DFT results

Pb3SSe2 (C2/m) / HSE / calculated energy gap 0.8 eV
CdPb4SSe4 (I-4m2) / r²SCAN / m_h* (harmonic average over directions) 0.675 mₑ
Hf4S3Se3Te2 (P3m1) / r²SCAN+rVV10 / elastic constant C33 34.48 GPa / elastic constant C44 7.46 GPa / ν_H 0.243
AsTe2 (C2/m) / GGA-PBEsol (remark: without LO-TO splitting) / highest phonon wavenumber at q = 0 (without LO–TO splitting) 192 1/cm
ZrVMo (P3m1) / HSE (remark: without LO-TO splitting) / highest phonon wavenumber at q = 0 (without LO–TO splitting) 252 1/cm
Y2CoGe3 (Cm) / GGA-PBEsol / longitudinal wave speed c_L in a polycrystal 4.896 km/s / shear sound speed (polycrystalline) 2.732 km/s / Debye temperature (elastic) 342.2 K
MnCo (P-6m2) / GGA-PBEsol / elastic constant C13 168.1 GPa / elastic constant C33 600.6 GPa / elastic constant C44 162.6 GPa / ν_H 0.277 / longitudinal wave speed c_L in a polycrystal 7.429 km/s / shear sound speed (polycrystalline) 4.126 km/s
kotulskite (PdTe) (P6_3/mmc), +2.4% biaxial strain in the (10-10) plane, other dimensions held / PET-MAD-S 1.6 (machine-learned potential) (remark: without LO-TO splitting) / highest phonon wavenumber at q = 0 (without LO–TO splitting) 137 1/cm
Zr2Te (P-3m1) / HSE / atomic volume 24 Å^3/atom
MgHfIr2 (Immm) / r²SCAN / atomic volume 16 Å^3/atom
SrCa3Ag (Pm-3m) / r²SCAN / crystal density 2.535 g/cm3 / mean nearest-neighbor separation 3.202 Å / lattice constant a 5.913 Å / ⟨d⟩ from the Ag site to its 6 NNs 2.957 Å
NaBaSF (P4/nmm) / GGA-PBEsol / lowest optical phonon frequency at Γ (imaginary shown as negative) 70.92 1/cm / average electronic part of the relative permittivity 3.815 / directionally averaged long-wavelength refractive index 1.953 / birefringence (n_e − n_o) -0.079